| Crystal | Space group | Case | Functional | Remark | Result |
|---|---|---|---|---|---|
| amorphous In-Zn oxide (In:Zn = 1:3) | - | O atom (bonded to 2 In and 2 Zn; 3.18 Å from the defect) at an O vacancy holding one H (charge +1; as H on metal; the missing O was bonded to 2 In and 2 Zn; nearest metals Zn at 1.8 Å, In at 2.2 Å, In at 2.4 Å, Zn at 2.6 Å and Zn at 3.0 Å) | r2SCAN meta-GGA | such values missed their lab check; a learned potential made the glass; the sign means little, as η is near 1 | ¹⁷O NMR quadrupolar coupling parameter C_Q -3.05 MHz; quadrupole asymmetry parameter η 0.91 |
| α-quartz SiO₂(0001) surface with 9.7 F atoms/nm² | - | etch step (*O)2SiF2 + CH3F(g) → (*O)SiF3 + *OCH3 (CH3F breaking the Si-O back bond), 1.44 nm² cell | transition-state theory on HSE06-D3(BJ)//r2SCAN+rVV10 with a CCSD(T) cluster correction | r2SCAN+rVV10 missed its lab check on barriers | log base 10 of the number of barrier crossings per second per open site from the gas at 25 °C and 1 Torr -47.3; log base 10 of the number of barrier crossings per second per open site from the gas at 250 °C and 1 Torr -26.4; log base 10 of the number of barrier crossings per second per open site from the gas at 600 °C and 1 Torr -15.1; log₁₀ of the surface reaction rate constant k (s⁻¹) from the adsorbed state at 25 °C -39.7; log₁₀ of the surface reaction rate constant k (s⁻¹) from the adsorbed state at 250 °C -18.0 |
| amorphous InGaZnO4 | - | O atom (bonded to 1 In, 1 Ga and 1 Zn at 1.84 to 2.13 Å) (the lower in coupling of 2 such), defect-free, quenched sample 5 | r2SCAN with semicore states | such values missed their lab check; a learned potential made the glass | ¹⁷O NMR quadrupolar coupling parameter C_Q 3.63 MHz |
| hydroxylated (1̄11) face of monoclinic-phase HfO₂ bearing 2.3 terminal and 2.3 bridging OH groups per square nanometer | - | Hf atom (in C2H7HfNO; bonded to O and N, and to 3 O of the surface) of the adsorbed product of the step (O)2Hf(NMe2)2* + H2O → (O)2Hf(NMe2)(OH)* + HNMe2 (earlier: Hf(NMe2)4 binds at O-H and loses NMe2 as HNMe2, then the grafted group loses NMe2 as HNMe2 to another O-H), coverage 0.76 per nm² | PBEsol ΔSCF on r2SCAN+rVV10 geometries | not checked against measurements; the product may have lower forms; less sure for a transition metal in a compound | Hf 4f7/2 binding energy shift relative to Hf bonded to 4 N in gas-phase Hf(NMe2)4 0.71 eV |
| bare Ru(0001) | - | tetrakis(dimethylamido)hafnium adsorbed on a full inhibitor layer of ethanol (bound by EtOH → C2H5O* + ½ H2; 5.7 per nm²), 1.57 nm² cell, gas at 10 Pa | transition-state theory on optB88-vdW//r2SCAN+rVV10 | not checked against measurements; with estimated vibrations | common logarithm of the fraction of sites occupied by the intact molecule at equilibrium at 250 °C, disregarding reactions -8.2 |
| clean Si(001)-2×1 at an in-plane strain of +3.0% | - | reaction SiH4(g) → SiH3* + H* (dissociative adsorption) at the two atoms of one dimer (bare Si and bare Si), 2.51 nm² cell | r2SCAN+rVV10 | not checked against measurements | energy of adsorption before reaction, with negative values for bound states -0.40 eV; reaction energy relative to the separated reactants -2.34 eV |
| reaction MoH2Cp2* → MoH2(Cp)* + (Cp)* on Mo(110) precovered with 11.4 H per nm² | - | 1.75 nm² cell | harmonic transition-state theory on optB88-vdW//rev-vdW-DF2 | the same calculation in rev-vdW-DF2 missed its lab check on clean surfaces' barriers; an adsorbed state may be short-lived; may be too fast, as any rise to the separated fragments isn't counted | log10(k_f/s⁻¹) at 200 °C 12.1; log10(k_f/s⁻¹) at 300 °C 12.2; log10(k_f/s⁻¹) at 400 °C 12.2 |
| reaction Hacac* → acac* + H* on Al/Rh-terminated RhAl(110) | - | Hacac: acetylacetone (enol), acac: acetylacetonate | rev-vdW-DF2 | not checked against measurements | reaction energy relative to isolated adsorbed species, without coadsorbate interactions -0.60 eV |
| a-InGaZnO (In:Ga:Zn = 1:3:2) | - | Ga atom (bonded to 4 O; 3.94 Å from the defect) at an O vacancy holding one H (charge -1; as H on metal; the missing O was bonded to 1 In and 2 Ga; nearest metals Ga at 1.8 Å, Ga at 2.0 Å, Ga at 2.8 Å, In at 3.0 Å and Zn at 3.3 Å) | LAK on r2SCAN geometries | such values missed their lab check; a learned potential made the glass; metals trap two of the electrons, and in HSE06 such forms are almost never as stable as charge +1; includes a lasting rearrangement of the glass | ⁷¹Ga C_Q 6.6 MHz |
| beta-Si₃N₄ | #176 | substitutional Au on the Si site (AuSi), net spin 0 μB at charge -1 and 1 μB at charge -2, in a metastable form at charge -2 | HSE06 hybrid DFT | the spin is unsure | (2−/−) double acceptor level above the valence band 2.46 eV; (2−/−) double acceptor level below the conduction band 3.31 eV |
| TaNI(ads) on nitrogen-terminated ε-TaN(101̄1) | - | - | optB88-vdW//rev-vdW-DF2 | the same calculation in rev-vdW-DF2 missed its lab check | reaction energy to form it from solid tantalum and gaseous HI, NH₃ and H₂ -3.21 eV |
| a-SiN:H ([H] = 20 at.%, cell composition Si₄₄N₆₂H₂₆) | - | one Ar atom, at one cell's bottleneck, in a ring of 7 Si and 7 N atoms, centred 1.12 Å from the nearest atom of the undisturbed glass, closest contact Ar to H 2.01 Å | r2SCAN on r2SCAN+rVV10 geometries | not checked against measurements; the glass is a bond-switching model | E_a for permeation (highest transition state on the easiest route through the glass vs. the free gas) 5.50 eV; activation energy for diffusion, from the most stable site to the top of the easiest path through the glass 4.83 eV |
| CoSi₂ | - | densely packed, square-faceted A step on the (111) facet, fluorite structure, unreconstructed, terrace ending in a whole Si-Co-Si layer, one layer high, from the vicinal (223) surface with terraces 15.2 Å wide, third lowest-energy edge termination in PBEsol at midway chemical potentials, whose least coordinated atom is Co with 4 neighbours, with 1 fewer Si atom per period than the crystal and its terraces would have, mean over the Si atoms with 6 neighbours within 2.76 Å | DFT (PBEsol) | - | atomic shift from the bulk-truncated position perpendicular to the vicinal plane (positive toward the vacuum) -0.14 Å; mean signed deviation of bond lengths from their bulk values -2.1 % |